Computed values

Ni_2 on H-terminated Si(100)-(2×1), one H per dimer atom (minimum-energy geometry found, adsorbate–surface reaction allowed) was studied in rev-vdW-DF2 (remark: the same calculation in r2SCAN+rVV10 missed its lab check; an atom lies within the surface; it reacts with the surface, and a lower structure may well be missing; the program warned about an electronic state), where its binding energy per atom against free atoms (positive if bound) equals 4.23 eV.